With PET-MAD-S 1.6+D3(BJ) (machine-learned potential), we obtain for orthorhombic Ca$_4$SbTe$_2$Br in Cccm, No. 66 a formation enthalpy of -1.8 eV per atom.

Calculations on a (010) slab of monoclinic CuAuCs$_2$Se$_2$ in C2/m, No. 12 (10.8-Å-thick slab) with PBEsol yield a surface energy γ of 0.2 J/m2.

Calculations on a (101) slab of tetragonal PtMo$_4$Ta$_5$ in P4/mmm, No. 123 (12.6-Å-thick slab) with r²SCAN (remark: doubtful: the cells may differ in a second way, such as a distortion that only some of them made, so their differences needn't come from the stated change) yield a D(E) averaged from about 0.2 eV below to about 0.2 eV above E$_F$ of 0.679 states/eV per atom.

Calculations on a (010) thin film of Sn$_2$SrSe$_3$ (approximately 11 Å thick, indexed in the ordered unit cell, with Te on the outermost Se sites) with mTASK yield an E$_{vac}$ − E$_{VBM}$ of 4.4 eV.

With r²SCAN, we obtain for a (110) slab of cubic Sr$_2$P in Fd-3m, No. 227 (11.0-Å-thick slab) a D(E) averaged from about 0.2 eV below to about 0.2 eV above E$_F$ of 0.347 states/eV per atom.

With HISS, we obtain for Si substituting for In (site 1 of 8) in In4P3As in Pm (1 in 16) a computed energy of the lowest unoccupied state relative to the highest occupied state of 0.000 eV.

With PBEsol, we obtain for tetragonal CdMgBa$_2$ in P4/mmm, No. 123 a D(E) averaged from about 0.4 eV below to about 0.4 eV above E$_F$ of 0.885 states/eV per atom, a Hill shear modulus of 11.85 GPa, a Hill Young's modulus E$_H$ of 29.78 GPa, a maximum zone-centre vibrational frequency of the computational cell of 164.4 cm⁻¹, a ΔE$_{mix}$ vs. Pmma BaMg and Pmma BaCd of 6.006 meV per atom and a polycrystalline Poisson's ratio ν (Hill average) of 0.256.

With PBEsol+DMFT, we obtain for Nb2Mn2FeAl in Cmcm a largest long-lived d-shell local moment in the paramagnetic state of 1.406 μ_B, a max. instantaneous d moment of 2.425 μ_B and a m*/m$_{band}$ of 2.640.

With HSE06, we obtain for a (110) slab of cubic RuBa$_2$NaO$_6$ in Fm-3m, No. 225 (5.8-Å-thick slab) (remark: doubtful: it includes the strain energy of another functional's geometry) a surface energy γ of 0.4 J/m2.

Calculations on hexagonal Zn$_2$Sc in P6$_3$/mmc, No. 194 with r²SCAN yield a D(E) averaged from about 0.4 eV below to about 0.4 eV above E$_F$ of 0.746 states/eV per atom.

With r²SCAN, we obtain for cubic Np$_4$As$_3$P in Im-3m, No. 229 (remark: doubtful: the cell and its end members may not have kept one structure) a ΔE$_{mix}$ vs. Pm-3m NpAs and Pm-3m NpP of 9.045 meV per atom.

With revM11, we obtain for monoclinic La$_2$InScSe$_6$ in Pm, No. 6 a computed band gap of 6.0 eV.

Calculations on a neutral S-on-Hg antisite (site 2 of 2) in Hg2SiS4 in I-4 (35-atom cell, from the pure elements) with HSE06 (remark: doubtful: it includes the strain energy of another functional's geometry) yield a defect formation enthalpy ΔH$_f$ of 2.1 eV.

Calculations on a (010) slab of monoclinic ZrY$_5$N$_6$ in C2/m, No. 12 (10.2-Å-thick slab) with r2SCAN+SOC yield a computed band gap of 0.0 eV.

Calculations on a (001) thin film of Cr$_2$CoTe$_4$ (approximately 12 Å thick, indexed in the ordered unit cell, with Se on the outermost Te sites) with HSE06 yield a computed band gap of 0.0 eV.

With PBEsol, we obtain for a (001) slab of tetragonal ZnSb$_2$ in P4$_3$2$_1$2, No. 96 (10.5-Å-thick slab) an E$_{vac}$ − E$_{VBM}$ of 4.4 eV.